formula, symmetry, method, ρλ figure of merit along the worst transport axis [×10⁻¹⁶ Ω m²]
BaAg2Cl6, Immm, r²SCAN+rVV10, 67.0
CoIr3Ga4, I4/mmm, r²SCAN, 27.3
LaNRuSi, No. 129, r²SCAN, 44.4
As4Pd4Sr3, No. 71, r²SCAN, 27.1
CuSn2Y3, No. 62, r²SCAN, 70.5
InNbSb, No. 70, r²SCAN, 60.8
calcium diazenide, No. 139, r²SCAN, 188
Ni9Si2Ti, No. 123, r²SCAN, 26.5